Simulation summary

When Na2TeO3 (space group P2_1/c, #14) is calculated with an optimally tuned hybrid (PBE-based, with a spin-orbit correction), the theoretical excess of the least direct gap over the band gap, by the optimally tuned hybrid is 0.05 eV. When BaNd3ON3 (space group P4/mmm, #123) is calculated with HSE06 (remark: 4f levels left out), the theoretical least direct gap is 0.74 eV. We ran r2SCAN on CuSe (space group P63mc) and found that its density is 5.89 g/cm³, its cohesive energy is 3.38 eV/atom and its states at Fermi level is 0.73 per eV per atom. Measurements on CuSe (P63/mmc) find a cohesive energy of 603 kJ/mol (heats of formation). Measurements on CuSe (klockmannite, P63/mmc) find a density of 6.121 g/cm³. When NaReP2 (space group P6_3/mmc, #194) is calculated with HSE06 with spin-orbit coupling, the excess of the least direct gap over the band gap by HSE06 with spin-orbit coupling is 0.00 eV and the narrowing of HSE06's band gap by spin-orbit coupling is 0.24 eV. When NaYS2 (space group R-3m, #166) is calculated with the Bethe-Salpeter equation (on r2SCAN's bands), the binding energy of the lowest singlet exciton by the Bethe-Salpeter equation is 0.539 eV, the separation of the first bright exciton from the lowest singlet is 0.000 meV, the total oscillator strength of the first bright exciton is 0.38 per nm³, the best-polarised oscillator strength of the first bright exciton is 0.6 per nm³ and the height of the lowest singlet exciton above the lowest triplet is 115.0 meV. When bromellite (BeO) (carriers: holes) is calculated with PBEsol, with the gap widened to HSE06's, the electronic permittivity with the gap widened to HSE06's is 2.9 and the static permittivity with the gap widened to HSE06's is 6.9. We ran a calculation of masses (PBEsol's bands fitted to HSE06's, without spin-orbit coupling) on SrMgCdP2 (space group P3m1, #156) and found that its assured density-of-states mass of the electrons in HSE06 is 0.24 mₑ and its limited density-of-states mass of the electrons in HSE06 is 0.24 mₑ. When PbSb2O6 (space group P-31m) is calculated with r2SCAN, the shear modulus is 48 GPa and the Young's modulus is 124 GPa.